Relaxed structures from a DFT study of Cu substituting for Si at the coincidence interface of tetragonal MoSi2(110) with Ti(0001)

They can include metastable forms and reference structures, such as a clean host or a free molecule. Learned potentials proposed many of the starting structures, and made any amorphous part.

A periodic cell (Mo24Si48Ti36), relaxed in r2SCAN with the first 21 atoms held:
108
Lattice="9.0347 0 0 4.4959 7.8367 0 -0.3944 -0.2284 22.7739" pbc="T T T"
Ti 10.515 4.364 19.083
Ti 2.944 1.772 19.324
Ti 8.995 6.924 19.324
Ti 9.066 1.795 19.374
Ti 4.445 4.382 19.382
Ti 7.566 4.385 19.374
Ti 12.007 6.927 19.382
Ti 5.987 1.741 19.536
Ti 5.987 6.974 19.546
Si 1.507 1.673 21.552
Si 3.768 3.001 21.553
Si 8.192 3.019 21.574
Mo 10.505 4.358 21.635
Si 3.793 5.704 21.577
Si 8.194 5.726 21.552
Si 10.471 7.027 21.553
Mo 8.253 0.445 21.748
Mo 5.99 4.352 21.748
Mo 3.745 0.443 21.766
Si 5.981 1.738 21.974
Si 6.003 6.984 21.979
Mo 3 2.631 1.145
Si 9.784 3.941 1.079
Si 12.014 5.232 1.079
Mo 9.768 6.544 1.145
Si 3.038 0.033 1.238
Si 7.525 0.009 1.153
Si 5.237 1.307 1.236
Si 9.779 1.329 1.152
Mo 7.542 2.642 1.207
Si 5.25 3.938 1.153
Si 7.516 5.236 1.152
Mo 5.224 6.533 1.205
Mo 4.135 0.668 3.442
Mo 8.651 0.667 3.428
Si 1.88 1.986 3.415
Si 4.11 3.277 3.411
Si 8.64 3.278 3.434
Mo 6.381 4.587 3.428
Mo 10.897 4.585 3.405
Si 4.121 5.893 3.432
Si 8.651 5.893 3.415
Si 6.363 7.192 3.439
Si 10.881 7.186 3.411
Si 6.404 1.983 3.453
Si 3.013 0.018 5.701
Si 7.531 0.027 5.679
Si 0.732 1.315 5.706
Si 5.25 1.314 5.721
Mo 2.999 2.623 5.669
Mo 7.516 2.627 5.685
Si 5.269 3.933 5.679
Si 9.771 3.932 5.658
Si 2.973 5.228 5.655
Si 7.499 5.232 5.706
Mo 5.251 6.548 5.671
Mo 9.761 6.547 5.669
Si 4.154 5.912 7.844
Mo 4.154 0.679 7.943
Mo 8.64 0.674 7.948
Si 4.132 3.286 7.939
Mo 6.382 4.573 7.948
Mo 10.87 4.569 7.866
Si 10.9 7.2 7.939
Si 1.882 1.954 7.963
Si 6.401 1.98 8.004
Si 8.641 3.278 7.997
Si 8.625 5.91 7.963
Si 6.399 7.212 8.025
Si 3.006 5.247 9.856
Mo 2.997 2.705 10.111
Mo 5.185 6.509 10.098
Mo 9.832 6.504 10.111
Si 0.746 1.281 10.208
Si 5.237 1.306 10.213
Mo 7.521 2.629 10.227
Si 7.476 5.26 10.208
Si 9.83 3.967 10.328
Si 7.55 -0.045 10.387
Si 5.216 3.985 10.387
Ti 3.011 0.017 10.611
Ti 3.021 5.256 12.297
Ti 0.143 0.048 12.544
Ti 5.849 0.025 12.473
Ti 1.539 2.49 12.462
Ti 4.43 2.474 12.473
Ti 8.919 5.346 12.462
Ti 6.106 5.352 12.544
Ti 7.511 2.624 12.77
Si 2.976 -0.001 13.037
Ti 10.542 4.38 14.64
Ti 4.495 4.348 14.717
Ti 12.003 6.986 14.717
Ti 3.023 1.739 14.919
Ti 6.02 1.761 14.887
Ti 8.994 1.756 14.88
Ti 7.495 4.341 14.88
Ti 5.97 6.964 14.928
Ti 9.004 7.006 14.918
Ti 1.464 2.65 17.033
Ti 3.011 5.25 16.978
Ti 9.02 5.204 17.033
Ti 6.055 0.057 17.145
Ti 4.561 2.639 17.146
Ti 0.016 -0.02 17.161
Ti 2.918 -0.036 17.17
Ti 7.467 2.598 17.215
Ti 5.984 5.275 17.161

A slab (CuMo24Si47Ti36, net moment 10 μB), relaxed in r2SCAN with the first 21 atoms held:
108
Lattice="9.0347 0 0 4.4959 7.8367 0 0 0 33.43" pbc="T T F"
Ti 10.516 4.363 13.016
Ti 2.945 1.771 13.257
Ti 9.066 1.794 13.306
Ti 4.446 4.381 13.315
Ti 7.566 4.384 13.306
Ti 8.995 6.923 13.257
Ti 12.007 6.926 13.315
Ti 5.987 1.74 13.469
Ti 5.987 6.973 13.479
Si 1.507 1.672 15.484
Si 3.769 3 15.485
Si 8.193 3.018 15.507
Si 3.794 5.703 15.51
Si 8.194 5.725 15.484
Si 10.472 7.026 15.485
Mo 10.506 4.357 15.568
Mo 3.746 0.442 15.699
Mo 8.253 0.444 15.681
Mo 5.991 4.351 15.681
Si 5.982 1.737 15.907
Si 6.004 6.983 15.912
Ti 2.996 0.003 6.513
Ti 6.011 0.008 6.55
Ti 4.5 2.616 6.546
Ti 7.508 2.616 6.51
Ti 12.027 5.233 6.504
Ti 9.023 0.004 6.55
Ti 10.519 2.605 6.56
Ti 5.997 5.23 6.554
Ti 8.998 5.234 6.556
Ti 3.012 1.711 8.691
Ti 8.964 1.746 8.697
Ti 6.023 1.759 8.712
Ti 7.482 4.313 8.697
Ti 4.476 4.359 8.689
Ti 10.541 4.375 8.663
Ti 6.003 6.98 8.716
Ti 8.978 7.001 8.69
Ti 12.009 6.956 8.689
Ti 10.518 2.591 10.975
Ti 8.982 5.244 10.976
Ti 3.026 5.255 11.003
Ti 6.024 0.047 11.083
Ti 4.539 2.611 11.084
Ti 7.478 2.601 11.107
Ti 6.001 5.29 11.095
Ti 4.536 7.819 11.095
Ti 7.439 7.812 11.078
Si 9.394 3.713 17.792
Si 11.621 5.003 17.794
Si 4.845 1.078 17.948
Si 9.387 1.1 17.865
Mo 2.608 2.402 17.86
Mo 7.15 2.413 17.92
Si 4.857 3.709 17.864
Si 7.124 5.008 17.865
Mo 4.833 6.304 17.92
Mo 9.375 6.316 17.86
Si 7.139 7.64 17.949
Si 11.629 7.617 17.864
Mo 8.261 0.44 20.146
Si 1.489 1.76 20.131
Si 3.718 3.051 20.133
Mo 5.991 4.359 20.146
Mo 10.509 4.358 20.13
Si 8.262 5.666 20.131
Si 10.494 6.958 20.131
Mo 3.743 0.442 20.162
Si 6.015 1.755 20.162
Si 8.256 3.054 20.153
Si 3.727 5.665 20.152
Si 5.969 6.963 20.164
Si 4.865 1.091 22.412
Si 9.381 1.091 22.407
Mo 2.606 2.398 22.406
Mo 7.127 2.404 22.402
Si 4.87 3.71 22.404
Si 9.391 3.709 22.409
Si 7.112 5.007 22.404
Si 11.624 5.005 22.397
Mo 4.856 6.314 22.402
Mo 9.372 6.317 22.393
Si 7.113 7.627 22.423
Si 11.639 7.629 22.422
Mo 3.745 0.438 24.646
Mo 8.241 0.429 24.621
Mo 5.991 4.359 24.639
Mo 10.507 4.362 24.644
Si 1.48 1.746 24.745
Si 6.013 1.759 24.694
Si 3.717 3.042 24.682
Si 8.241 3.026 24.701
Si 3.745 5.67 24.692
Si 8.26 5.673 24.675
Si 5.952 6.972 24.703
Si 10.493 6.966 24.684
Mo 9.379 6.321 26.83
Si 4.854 1.06 26.907
Mo 2.632 2.414 26.864
Mo 7.099 2.437 26.869
Si 4.879 3.714 26.886
Si 9.403 3.685 26.895
Si 7.13 5.019 26.889
Si 11.599 5.014 26.905
Mo 4.874 6.276 26.869
Si 7.104 7.654 26.896
Si 11.711 7.672 26.907
Cu 9.382 1.09 27.124

A slab (CuMo24Si47Ti36, net moment 10 μB), relaxed in r2SCAN with the first 21 atoms held:
108
Lattice="9.0347 0 0 4.4959 7.8367 0 0 0 33.43" pbc="T T F"
Ti 10.516 4.363 13.016
Ti 2.945 1.771 13.257
Ti 9.066 1.794 13.306
Ti 4.446 4.381 13.315
Ti 7.566 4.384 13.306
Ti 8.995 6.923 13.257
Ti 12.007 6.926 13.315
Ti 5.987 1.74 13.469
Ti 5.987 6.973 13.479
Si 1.507 1.672 15.484
Si 3.769 3 15.485
Si 8.193 3.018 15.507
Si 3.794 5.703 15.51
Si 8.194 5.725 15.484
Si 10.472 7.026 15.485
Mo 10.506 4.357 15.568
Mo 3.746 0.442 15.699
Mo 8.253 0.444 15.681
Mo 5.991 4.351 15.681
Si 5.982 1.737 15.907
Si 6.004 6.983 15.912
Ti 3.001 0.01 6.517
Ti 4.504 2.623 6.548
Ti 7.513 2.623 6.514
Ti 12.032 5.241 6.509
Ti 6.015 0.014 6.551
Ti 9.027 0.012 6.552
Ti 10.524 2.612 6.561
Ti 6.001 5.236 6.554
Ti 9.001 5.241 6.559
Ti 3.014 1.719 8.692
Ti 6.025 1.764 8.712
Ti 8.969 1.752 8.698
Ti 7.484 4.321 8.698
Ti 4.482 4.364 8.691
Ti 10.543 4.38 8.663
Ti 6.005 6.985 8.716
Ti 8.984 7.007 8.692
Ti 12.012 6.965 8.691
Ti 10.521 2.594 10.976
Ti 8.984 5.247 10.976
Ti 3.027 5.259 11.003
Ti 6.026 0.05 11.084
Ti 4.541 2.614 11.085
Ti 7.479 2.605 11.107
Ti 6.003 5.293 11.095
Ti 4.538 7.822 11.096
Ti 7.44 7.815 11.078
Si 9.393 3.713 17.795
Si 11.621 5.003 17.801
Si 4.845 1.079 17.948
Si 9.388 1.101 17.869
Mo 2.608 2.401 17.853
Mo 7.151 2.414 17.915
Si 4.858 3.709 17.867
Si 7.125 5.008 17.869
Mo 4.832 6.304 17.914
Mo 9.375 6.317 17.853
Si 11.629 7.617 17.867
Si 7.138 7.639 17.951
Mo 8.262 0.437 20.138
Si 1.486 1.762 20.14
Si 3.719 3.052 20.131
Mo 5.989 4.362 20.138
Mo 10.51 4.359 20.125
Si 8.262 5.662 20.14
Si 10.492 6.957 20.132
Mo 3.742 0.44 20.155
Si 6.011 1.754 20.162
Si 8.26 3.056 20.16
Si 3.728 5.665 20.155
Si 5.971 6.963 20.165
Si 4.873 1.095 22.425
Si 9.368 1.107 22.426
Mo 2.613 2.394 22.391
Mo 7.11 2.391 22.354
Si 4.871 3.71 22.405
Si 7.121 4.988 22.426
Si 11.623 5.004 22.393
Mo 4.859 6.319 22.393
Mo 9.371 6.324 22.391
Si 7.116 7.626 22.418
Si 11.636 7.629 22.405
Si 9.366 3.697 22.486
Mo 10.575 4.397 24.641
Mo 3.75 0.444 24.652
Mo 8.264 0.387 24.652
Si 1.446 1.811 24.676
Si 6.106 1.809 24.705
Si 3.729 3.032 24.679
Cu 8.272 3.063 24.703
Mo 5.947 4.388 24.652
Si 8.284 5.602 24.676
Si 3.742 5.673 24.681
Si 5.977 6.967 24.682
Si 10.48 6.975 24.679
Si 9.342 3.683 26.753
Si 4.83 1.07 26.877
Si 9.331 1.091 26.881
Mo 2.6 2.398 26.858
Si 4.863 3.742 26.897
Si 7.088 4.963 26.881
Si 11.601 4.991 26.916
Mo 4.863 6.322 26.863
Mo 9.368 6.311 26.858
Si 7.131 7.635 26.9
Si 11.66 7.605 26.897
Mo 7.066 2.365 26.975

A slab (CuMo24Si47Ti36, net moment 8.7 μB), relaxed in r2SCAN with the first 21 atoms held:
108
Lattice="9.0347 0 0 4.4959 7.8367 0 0 0 33.43" pbc="T T F"
Ti 10.516 4.363 13.016
Ti 2.945 1.771 13.257
Ti 9.066 1.794 13.306
Ti 4.446 4.381 13.315
Ti 7.566 4.384 13.306
Ti 8.995 6.923 13.257
Ti 12.007 6.926 13.315
Ti 5.987 1.74 13.469
Ti 5.987 6.973 13.479
Si 1.507 1.672 15.484
Si 3.769 3 15.485
Si 8.193 3.018 15.507
Si 3.794 5.703 15.51
Si 8.194 5.725 15.484
Si 10.472 7.026 15.485
Mo 10.506 4.357 15.568
Mo 3.746 0.442 15.699
Mo 8.253 0.444 15.681
Mo 5.991 4.351 15.681
Si 5.982 1.737 15.907
Si 6.004 6.983 15.912
Cu 1.513 1.136 4.735
Ti 2.991 0.018 6.525
Ti 9.039 0.023 6.517
Ti 4.461 2.602 6.469
Ti 7.551 2.602 6.482
Ti 9.017 5.241 6.516
Ti 12.017 5.244 6.516
Ti 6.001 5.234 6.611
Ti 10.509 7.828 6.635
Ti 10.526 2.652 6.696
Ti 3.089 1.7 8.729
Ti 8.924 1.695 8.733
Ti 5.999 1.831 8.699
Ti 4.44 4.297 8.683
Ti 7.551 4.3 8.687
Ti 10.516 4.485 8.712
Ti 8.937 6.949 8.709
Ti 5.981 7.022 8.736
Ti 12.082 6.953 8.71
Ti 10.521 2.595 10.942
Ti 8.968 5.246 10.999
Ti 3.042 5.258 11.013
Ti 6.024 0.045 11.055
Ti 4.549 2.613 11.092
Ti 7.473 2.602 11.11
Ti 6.003 5.283 11.074
Ti 4.542 7.817 11.109
Ti 7.435 7.809 11.087
Si 9.394 3.713 17.792
Si 11.622 5.004 17.795
Si 4.845 1.079 17.948
Si 9.388 1.1 17.866
Mo 2.608 2.402 17.858
Mo 7.15 2.414 17.919
Si 4.857 3.709 17.865
Si 7.124 5.008 17.865
Mo 4.833 6.304 17.919
Mo 9.375 6.316 17.858
Si 7.139 7.64 17.949
Si 11.629 7.617 17.863
Mo 8.261 0.44 20.143
Si 1.489 1.76 20.132
Si 3.72 3.052 20.134
Mo 5.99 4.359 20.145
Mo 10.51 4.358 20.129
Si 8.261 5.665 20.13
Si 10.495 6.959 20.131
Mo 3.743 0.443 20.161
Si 6.015 1.755 20.164
Si 8.256 3.054 20.154
Si 3.727 5.665 20.155
Si 5.969 6.963 20.165
Si 4.867 1.093 22.414
Si 9.381 1.09 22.402
Mo 2.604 2.397 22.406
Mo 7.126 2.409 22.399
Si 4.87 3.71 22.412
Si 9.387 3.709 22.411
Si 7.11 5.006 22.407
Si 11.627 5.006 22.399
Mo 4.859 6.31 22.399
Mo 9.37 6.316 22.385
Si 7.111 7.625 22.426
Si 11.643 7.632 22.423
Mo 3.75 0.437 24.638
Mo 8.236 0.427 24.604
Mo 5.989 4.358 24.649
Mo 10.509 4.367 24.635
Si 1.476 1.744 24.729
Si 6.018 1.76 24.698
Si 3.71 3.038 24.696
Si 8.261 3.017 24.723
Si 3.748 5.674 24.696
Si 8.25 5.667 24.665
Si 5.954 6.994 24.724
Si 10.496 6.968 24.658
Mo 9.394 6.33 26.792
Si 4.859 1.062 26.898
Mo 2.596 2.393 26.856
Mo 7.126 2.428 26.869
Si 4.874 3.712 26.883
Si 9.396 3.765 26.933
Si 7.146 5.028 26.896
Si 11.602 5.018 26.897
Mo 4.88 6.304 26.869
Si 7.169 7.608 26.935
Si 11.65 7.636 26.859

A slab (CuMo24Si47Ti36, net moment 8.7 μB), relaxed in r2SCAN with the first 21 atoms held:
108
Lattice="9.0347 0 0 4.4959 7.8367 0 0 0 33.43" pbc="T T F"
Ti 10.516 4.363 13.016
Ti 2.945 1.771 13.257
Ti 9.066 1.794 13.306
Ti 4.446 4.381 13.315
Ti 7.566 4.384 13.306
Ti 8.995 6.923 13.257
Ti 12.007 6.926 13.315
Ti 5.987 1.74 13.469
Ti 5.987 6.973 13.479
Si 1.507 1.672 15.484
Si 3.769 3 15.485
Si 8.193 3.018 15.507
Si 3.794 5.703 15.51
Si 8.194 5.725 15.484
Si 10.472 7.026 15.485
Mo 10.506 4.357 15.568
Mo 3.746 0.442 15.699
Mo 8.253 0.444 15.681
Mo 5.991 4.351 15.681
Si 5.982 1.737 15.907
Si 6.004 6.983 15.912
Cu 9.082 3.768 4.741
Ti 3.01 0.018 6.516
Ti 5.997 0.022 6.522
Ti 7.527 2.643 6.5
Ti 10.514 2.63 6.538
Ti 6.031 5.224 6.497
Ti 11.974 5.219 6.455
Ti 9.027 0.005 6.612
Ti 4.502 2.605 6.627
Ti 8.999 5.284 6.699
Ti 2.949 1.703 8.712
Ti 6.077 1.728 8.728
Ti 8.978 1.791 8.714
Ti 7.418 4.292 8.732
Ti 10.593 4.335 8.702
Ti 4.481 4.44 8.669
Ti 6.057 6.934 8.716
Ti 11.95 6.931 8.68
Ti 8.999 7.118 8.744
Ti 8.981 5.252 10.943
Ti 10.511 2.591 10.995
Ti 3.034 5.262 11.007
Ti 6.038 0.059 11.099
Ti 4.537 2.622 11.056
Ti 7.483 2.605 11.115
Ti 5.995 5.293 11.105
Ti 4.534 7.817 11.072
Ti 7.428 7.818 11.09
Si 9.393 3.713 17.792
Si 11.622 5.003 17.795
Si 4.845 1.079 17.948
Si 9.387 1.1 17.866
Mo 2.608 2.402 17.858
Mo 7.15 2.414 17.919
Si 4.857 3.709 17.865
Si 7.124 5.008 17.865
Mo 4.833 6.304 17.919
Mo 9.375 6.316 17.858
Si 7.139 7.64 17.949
Si 11.628 7.617 17.863
Mo 8.261 0.44 20.143
Si 1.489 1.76 20.131
Si 3.719 3.052 20.134
Mo 5.99 4.359 20.145
Mo 10.51 4.358 20.129
Si 8.261 5.665 20.13
Si 10.495 6.959 20.131
Mo 3.743 0.443 20.161
Si 6.014 1.755 20.164
Si 8.256 3.054 20.154
Si 3.727 5.665 20.154
Si 5.969 6.963 20.165
Si 4.867 1.092 22.414
Si 9.38 1.09 22.402
Mo 2.603 2.397 22.406
Mo 7.126 2.409 22.399
Si 4.869 3.71 22.412
Si 9.387 3.708 22.411
Si 7.11 5.006 22.407
Si 11.626 5.006 22.399
Mo 4.859 6.31 22.399
Mo 9.37 6.316 22.384
Si 7.11 7.625 22.425
Si 11.643 7.632 22.423
Mo 3.75 0.437 24.638
Mo 8.236 0.426 24.604
Mo 5.989 4.358 24.649
Mo 10.508 4.367 24.635
Si 1.476 1.744 24.729
Si 6.018 1.76 24.697
Si 3.71 3.038 24.696
Si 8.261 3.017 24.723
Si 3.748 5.674 24.696
Si 8.25 5.667 24.665
Si 5.954 6.994 24.724
Si 10.496 6.968 24.658
Mo 9.394 6.33 26.792
Si 4.859 1.061 26.898
Mo 2.596 2.393 26.856
Mo 7.126 2.427 26.869
Si 4.873 3.712 26.883
Si 9.395 3.764 26.933
Si 7.145 5.027 26.896
Si 11.602 5.018 26.897
Mo 4.879 6.304 26.869
Si 7.169 7.608 26.935
Si 11.65 7.636 26.859

A slab (CuMo24Si47Ti36, net moment 8.5 μB), relaxed in r2SCAN with the first 21 atoms held:
108
Lattice="9.0347 0 0 4.4959 7.8367 0 0 0 33.43" pbc="T T F"
Ti 10.516 4.363 13.016
Ti 2.945 1.771 13.257
Ti 9.066 1.794 13.306
Ti 4.446 4.381 13.315
Ti 7.566 4.384 13.306
Ti 8.995 6.923 13.257
Ti 12.007 6.926 13.315
Ti 5.987 1.74 13.469
Ti 5.987 6.973 13.479
Si 1.507 1.672 15.484
Si 3.769 3 15.485
Si 8.193 3.018 15.507
Si 3.794 5.703 15.51
Si 8.194 5.725 15.484
Si 10.472 7.026 15.485
Mo 10.506 4.357 15.568
Mo 3.746 0.442 15.699
Mo 8.253 0.444 15.681
Mo 5.991 4.351 15.681
Si 5.982 1.737 15.907
Si 6.004 6.983 15.912
Cu 9.25 3.641 4.736
Ti 11.976 5.212 6.436
Ti 3.023 0.025 6.507
Ti 7.548 2.647 6.479
Ti 6.018 5.24 6.549
Ti 6.009 0.028 6.568
Ti 9.036 0.025 6.553
Ti 1.514 2.613 6.625
Ti 4.511 2.613 6.571
Ti 9.012 5.267 6.631
Ti 3.044 1.691 8.728
Ti 6.064 1.785 8.717
Ti 8.943 1.759 8.718
Ti 7.47 4.297 8.72
Ti 4.453 4.399 8.665
Ti 10.577 4.397 8.704
Ti 12.02 6.925 8.666
Ti 6.04 7.003 8.71
Ti 8.976 7.055 8.729
Ti 10.519 2.592 10.972
Ti 8.981 5.25 10.971
Ti 3.038 5.265 11.005
Ti 6.038 0.056 11.082
Ti 4.551 2.625 11.08
Ti 7.486 2.608 11.109
Ti 5.997 5.296 11.093
Ti 4.537 7.818 11.092
Ti 7.436 7.813 11.088
Si 9.393 3.713 17.792
Si 11.622 5.004 17.795
Si 4.845 1.079 17.949
Si 9.388 1.1 17.866
Mo 2.608 2.402 17.858
Mo 7.15 2.414 17.919
Si 4.857 3.709 17.865
Si 7.124 5.008 17.865
Mo 4.833 6.304 17.919
Mo 9.375 6.316 17.858
Si 7.139 7.64 17.949
Si 11.628 7.617 17.863
Mo 8.261 0.44 20.143
Si 1.489 1.76 20.132
Si 3.719 3.052 20.134
Mo 5.99 4.359 20.145
Mo 10.51 4.358 20.129
Si 8.261 5.665 20.13
Si 10.495 6.959 20.131
Mo 3.743 0.443 20.161
Si 6.015 1.755 20.164
Si 8.256 3.054 20.154
Si 3.727 5.665 20.155
Si 5.969 6.963 20.165
Si 4.867 1.092 22.414
Si 9.38 1.09 22.402
Mo 2.603 2.397 22.406
Mo 7.126 2.409 22.399
Si 4.869 3.71 22.412
Si 9.387 3.708 22.411
Si 7.11 5.006 22.407
Si 11.626 5.006 22.399
Mo 4.859 6.31 22.399
Mo 9.37 6.316 22.384
Si 7.11 7.625 22.426
Si 11.643 7.632 22.423
Mo 3.75 0.437 24.638
Mo 8.236 0.426 24.604
Mo 5.989 4.358 24.649
Mo 10.509 4.367 24.635
Si 1.476 1.744 24.729
Si 6.018 1.76 24.698
Si 3.71 3.038 24.696
Si 8.261 3.017 24.723
Si 3.748 5.674 24.696
Si 8.25 5.667 24.665
Si 5.954 6.994 24.724
Si 10.496 6.968 24.658
Mo 9.393 6.329 26.792
Si 4.859 1.061 26.898
Mo 2.597 2.393 26.856
Mo 7.126 2.427 26.869
Si 4.873 3.712 26.883
Si 9.395 3.764 26.933
Si 7.145 5.027 26.896
Si 11.602 5.018 26.897
Mo 4.879 6.304 26.869
Si 7.168 7.607 26.934
Si 11.65 7.636 26.859
